DFT results

When EuGe2-type calcium disilicide (P-3m1) is calculated with rev-vdW-DF2, the magnetic moment is 0.0 μB per atom.
We ran r²SCAN on FeCrTeO6 (P-42_1m) and found that its magnetic moment is 0.0 μB per atom.
When GeSe2 (P-3m1) is calculated with r2SCAN+rVV10, the magnetic moment is 0.0 μB per atom.
When T2-phase Nb5GeB2 is calculated with r²SCAN, the magnetic moment is 0.0 μB per atom.
When ε-iron monosilicide is calculated with r²SCAN (remark: the magnetic order is undecided), the magnetic moment is 0.0 μB per atom. When FeSi (phase not stated) is measured, the saturation moment per atom is 0.1 μB (5 K, disordered alloy, per Fe atom, magnetisation measurements).
We ran HSE06 on Th2S3-type titanium(III) oxide (Pnma) and found that its magnetic moment is 0.0 μB per atom.
When SrRh5P2 (Immm) is calculated with r²SCAN, the magnetic moment is 0.0 μB per atom.
When IrAu7 (Fm-3m) is calculated with r²SCAN, the magnetic moment is 0.0 μB per atom.
We ran HSE06+D3 on Cd5Te4S (R3m) and found that its magnetic moment is 0.0 μB per atom.
We ran r²SCAN on MgFeGe (P4/nmm) and found that its magnetic moment is 0.8 μB per atom.
We ran r²SCAN on Mg2InTaO6 (R3) and found that its magnetic moment is 0.0 μB per atom.
When ZrNbO4 (C2/m) is calculated with r2SCANh, the magnetic moment is 0.0 μB per atom.
When titanium(III) oxyfluoride (P4/mmm) is calculated with LDA, the magnetic moment is 0.0 μB per atom.
We ran r²SCAN on Au2Al3 (P-3m1) and found that its magnetic moment is 0.0 μB per atom.
When TiSn2O4 (P4_2/mbc) is calculated with HSEsol, the magnetic moment is 0.0 μB per atom.
When uranium dodecaboride (Fm-3m) is calculated with r²SCAN, the magnetic moment is 0.0 μB per atom.
When Cs2TeO4 (Pnma) is calculated with r2SCAN+rVV10, the magnetic moment is 0.0 μB per atom.
We ran r2SCAN+U on Li2Cu2MgSi4O12 (P-1) and found that its magnetic moment is 0.0 μB per atom.
When NaCl-type scandium antimonide is calculated with r2SCAN+rVV10, the magnetic moment is 0.0 μB per atom.
We ran r²SCAN on Na2MgSiO4 (Pc) and found that its magnetic moment is 0.0 μB per atom.
We ran r2SCAN+rVV10 on Ho6ZnSe4 (Cmcm) (remark: 4f moments left out) and found that its magnetic moment is 0.0 μB per atom.
When LuInO3 (Ibca) is calculated with r²SCAN, the magnetic moment is 0.0 μB per atom.
We ran HSE06+D3 on Cu2BeGeTe4 (I-4) and found that its magnetic moment is 0.0 μB per atom.
When PrAuSb2 (P4/nmm) is calculated with optB86b-vdW (remark: 4f moments left out), the magnetic moment is 0.0 μB per atom.